Calculated properties

With PBEsol on r²SCAN geometries, we obtain for substitutional Ag on the Ta site in amorphous Ni$_{50}$Ta$_{50}$ (mean over sites) (remark: the same calculation in r2SCAN missed its lab check; a learned potential made the glass; only 2 sites gave a value; sites were chosen for an easy hop of the host's atom) a vacancy-hop activation energy relative to Ta self-diffusion (migration barrier difference minus binding energy) of -0.07 eV. With DFT (r2SCAN), we obtain for substitutional Be on the Ta site in amorphous Cu$_{50}$Ta$_{50}$ (mean over sites) (remark: this method missed its lab check; a learned potential made the glass; only 2 sites gave a value; sites were chosen for an easy hop of the host's atom) a vacancy-hop activation energy relative to Ta self-diffusion (migration barrier difference minus binding energy) of 0.29 eV.